Within r2SCAN meta-GGA, Cu2CdGeSe3S in P1 is found to have a largest normal-mode wavenumber at the simulation cell's Brillouin-zone center of 324.0 cm⁻¹ and an alloy formation enthalpy from the I-4 parent compounds Cu2CdGeSe4 and Cu2CdGeS4 of 2.931 meV/atom.
ordered W0.25Mo0.75C in Pmm2, #25 was studied in GGA-PBEsol (remark: without LO-TO splitting), where its maximum zone-center phonon frequency (no LO-TO splitting) equals 688 cm⁻¹.
Within HSE06 hybrid DFT, ZnGa2Se2 in C2/m (on the lattice of HgGa2Se2) (remark: doubtful: it relaxed to a cell whose proportions differ from the given one's by over 8%) is found to have a theoretical E_g of 1.20 eV.
Within DFT-LDA, Rb4SeTe in R-3m is found to have a ⟨ε_∞⟩ of 3.544, a long-wavelength index of refraction (isotropic average) of 1.883, a birefringence Δn (n_e − n_o) of 0.002 and a wavenumber of the lowest-lying optical phonon at the Brillouin zone centre (negative if imaginary) of 34.19 cm⁻¹.
Ca2 Cd1 O3 in Immm, #71 was studied in mTASK, where its theoretical E_g (direct) equals 4.215 eV.
Within rev-vdW-DF2, SnHgSe2 in P63mc is found to have a theoretical E_g (direct) of 0.460 eV.
Al2 Ga1 P2 Sb1 in I-4m2, #119 (pressure: 3 GPa) was studied in r2SCAN meta-GGA, where its lattice parameter a equals 3.975 Å, its unit cell dimension c equals 16.95 Å, its density ρ equals 3.812 g/cm^3, its mean nearest-neighbour distance equals 2.406 Å, its minimum first-shell coordination distance d_min of Ga equals 2.378 Å and its longest Ga bond length in the first coordination shell equals 2.378 Å.
Within AM05, MgB2C2 in Pnnm is found to have a mean atomic volume of 9.2 A^3/atom.